Calculated properties

| crystal | case | functional | remark | result |
|---|---|---|---|---|
| fluorinated m-ZrO2(-111) with 18.0 F/nm² | ligand transfer F* + AlCl3 → Cl* + AlFCl2, which hands Cl to a top Zr atom (originally bonded to 5 F and 3 O), 1.33 nm² cell | RPBE//r2SCAN+rVV10 | not checked against measurements; the starting site has a lower form; the surface is metastable, as it has a lower form | energy of the most strongly bound state found (relative to the separated reactants) -0.08 eV; reaction energy (from the most strongly bound state found to the separated products) 0.42 eV |
| CaF2(111) | ligand transfer F* + TiCl4 → Cl* + TiFCl3, which hands Cl to a top Ca atom (originally bonded to 7 F), 1.52 nm² cell | r2SCAN+rVV10 | not checked against measurements | energy of the most strongly bound state found (relative to the separated reactants) -1.68 eV; reaction energy (from the most strongly bound state found to the separated products) 1.27 eV |
| fluorinated m-HfO2(-111) with 18.3 F/nm² | ligand transfer F* + In(CH3)3 → CH3* + InF(CH3)2, which hands CH3 to a top Hf atom (originally bonded to 5 F and 3 O), 1.31 nm² cell | rev-vdW-DF2//r2SCAN+rVV10 | not checked against measurements; the starting site has a lower form; the surface is metastable, as it has a lower form | energy of the most strongly bound state found (relative to the separated reactants) -1.16 eV; reaction energy (from the most strongly bound state found to the separated products) 2.15 eV |
| fluorinated rutile SnO2(110) slab with 9.3 surface F per nm² | ligand transfer F* + TiCl4 → Cl* + TiFCl3, which hands Cl to a top Sn atom (originally bonded to 5 O and 1 F), 1.29 nm² cell | rev-vdW-DF2//r2SCAN+rVV10 | not checked against measurements; its electronic state is in doubt; sensitive to the slab's thickness | energy of the most strongly bound state found (relative to the separated reactants) -0.93 eV; reaction energy (from the most strongly bound state found to the separated products) 0.47 eV |
| β-ZrF4 (100) surface | ligand transfer F* + SiCl(CH3)3 → Cl* + SiF(CH3)3, which hands Cl to a top Zr atom (originally bonded to 6 F), 1.54 nm² cell | r2SCAN+rVV10 | not checked against measurements | energy of the most strongly bound state found (relative to the separated reactants) -1.35 eV; reaction energy (from the most strongly bound state found to the separated products) 1.21 eV |
| (01-12) surface of α-AlF3 at its pentacoordinate site | ligand transfer F* + GaCl3 → Cl* + GaFCl2, which hands Cl to a top Al atom (originally bonded to 5 F), 1.92 nm² cell | HSE06-D3(BJ)//r2SCAN+rVV10 | not checked against measurements | energy of the most strongly bound state found (relative to the separated reactants) -1.88 eV |
| InF3(01-12) | ligand transfer F* + SiCl(CH3)3 → Cl* + SiF(CH3)3, which hands Cl to a top In atom (originally bonded to 6 F), 1.17 nm² cell | ωB97M-V//r2SCAN+rVV10 | not checked against measurements | energy of the most strongly bound state found (relative to the separated reactants) -1.41 eV; reaction energy (from the most strongly bound state found to the separated products) 0.70 eV |
| fluorinated β-Ga2O3(010), with 11.6 F per nm² | ligand transfer F* + TiBr4 → Br* + TiFBr3, which hands Br to a top Ga atom (originally bonded to 3 F and 2 O), 1.37 nm² cell | rev-vdW-DF2//r2SCAN+rVV10 | not checked against measurements; the surface is metastable, as it has a lower form | energy of the most strongly bound state found (relative to the separated reactants) -2.00 eV; reaction energy (from the most strongly bound state found to the separated products) 1.24 eV |
| F-covered bixbyite In2O3(111) with 3.4 F atoms per nm² | ligand transfer F* + SiCl2(CH3)2 → Cl* + SiFCl(CH3)2, which hands Cl to a top In atom (originally bonded to 3 O and 3 F), 1.78 nm² cell | rev-vdW-DF2//r2SCAN+rVV10 | not checked against measurements | energy of the most strongly bound state found (relative to the separated reactants) -1.68 eV; reaction energy (from the most strongly bound state found to the separated products) 0.70 eV |
| AlOF in the amorphous phase | ligand transfer F* + Zn(CH3)2 → CH3* + ZnF(CH3), which hands CH3 to a top Al atom (originally bonded to 4 F and 2 O), 1.39 nm² cell | rev-vdW-DF2//r2SCAN+rVV10 | not checked against measurements; one site of one small amorphous model; the starting site has a lower form | energy of the most strongly bound state found (relative to the separated reactants) -0.62 eV; reaction energy (from the most strongly bound state found to the separated products) 1.78 eV |